Computed values

monoclinic C4NbTa4V in #12
functional: r2SCAN
near-Fermi-level density of states (DOS, window half-width ≈ 0.4 eV): 0.360 states/eV per atom

trigonal C3GeSi3Sn in #156
functional: PET-OMat-S (machine-learned potential)
remark: without LO-TO splitting
highest Γ-point phonon frequency: 787 cm⁻¹

2H-S2Sn in #164
functional: PBE0@PBE
calculated band gap: 2.75 eV
lab value: band gap = 2.2 eV (n-type)

zinc-blende SZn (110) in #216, film thickness 5.7 Å
functional: PBE+D3(BJ)
calculated band gap: 2.43 eV
lab value: bulk SZn (zincblende, F-43m): band gap = 3.7 eV (300 K)

monoclinic Ge9SiSn2 in #8
functional: PET-OMAD-S (machine-learned potential)
average volume per atom: 24.3 Å³/atom

Bi2S3, substitutional P impurity at the S site (PS) (3-fold site) in a sheet, 4.76% P-doped
functional: PBEsol
calculated largest E_g near the Fermi energy: 0.803 eV
calculated energy gap between occupied and unoccupied states: 0.000 eV

hcp Ti (11-20), film thickness 7.2 Å
functional: LDA
γ_surf: 2.36 J/m2
lab value: Ti (P63/mmc): mean surface energy = 1.7 J/m²

Ga4Se3S in P3m1
functional: PBE+D3(BJ)
calculated largest E_g near the Fermi energy: 0.959 eV
calculated energy gap between occupied and unoccupied states: 0.959 eV

TaWMo in I4mm, (110) surface, 4.5 Å film
functional: PBE
near-Fermi-level density of states (DOS, window half-width ≈ 0.2 eV): 1.269 states/eV per atom

orthorhombic O2Ti in #62
functional: PBEsol
calculated largest E_g near the Fermi energy: 2.891 eV
calculated energy gap between occupied and unoccupied states: 2.891 eV
lab value: O2Ti (phase not stated): band gap = 3.1 eV (approximate)

η-MgZn2 in P63/mmc, Sc substituting for Mg, 1 in 12
functional: PBEsol
unit cell dimension a: 5.137 Å
unit-cell parameter c: 8.346 Å
⟨d⟩ from the doped site to its 16 NNs: 3.021 Å
change in average atomic volume: 0.104 %

cristobalite-type GeO2 (001) in #92, film thickness 9.0 Å
functional: PBE
valence band maximum below the vacuum level: 8.06 eV

hexagonal MoSSe in #186, ultrathin sheet, N = 2 layers
functional: r2SCAN
remark: doubtful
m_e*: 0.55 m_0

monoclinic FeS4Ti2 (001) in #12, film thickness 10.1 Å
functional: vdW-DF-C09
E_vac − E_F: 4.98 eV

rhombohedral Al4AsP2Sb in #160
functional: RPBE+D3
calculated largest E_g near the Fermi energy: 0.431 eV
calculated energy gap between occupied and unoccupied states: 0.431 eV

monoclinic Hf2O7Y2 (010) in #12, film thickness 4.7 Å
functional: PBEsol
conduction band minimum below the vacuum level: 1.91 eV

CrB-type CaSi, substitutional Ga impurity at the Si site (GaSi), 1 out of 16
functional: r2SCAN
near-Fermi-level density of states (DOS, window half-width ≈ 0.4 eV): 0.334 states/eV per atom

Nb3AlC2 in P63/mmc
functional: PBE
near-Fermi-level density of states (DOS, window half-width ≈ 0.4 eV): 0.302 states/eV per atom

beta-Ge3N4 (0001), film thickness 7.8 Å
functional: LDA
valence band maximum below the vacuum level: 6.07 eV

cubic B2Sc6SnTl in #225
functional: PBEsol
E_f: -0.52 eV per atom

monoclinic GeNi2Si (001) in #11, film thickness 5.8 Å
functional: PBE
calculated band gap: 0.00 eV

monoclinic IrNi3Si4 in #6, neutral antisite Ir on the Ni sublattice (IrNi) (site 2 of 3), 32-atom host supercell
functional: PBEsol
near-Fermi-level density of states (DOS, window half-width ≈ 0.4 eV): 0.277 states/eV per atom

Ag, substitutional Pd impurity (PdAg), 1 out of 27
functional: PBEsol
unit cell dimension a: 4.041 Å
⟨d⟩ from the doped site to its 12 NNs: 2.845 Å
change in average atomic volume: -0.633 %

α-AuSe in #12, ultrathin sheet, 1-layer slab
functional: PBE+D3(BJ)
energy of cleavage: 0.52 J/m2